Simulation summary

| compound | space group | method | ΔH_f [eV/atom] |
|---|---|---|---|
| Nb2TeS2 | #8 | DFT (PBEsol) | -0.92 |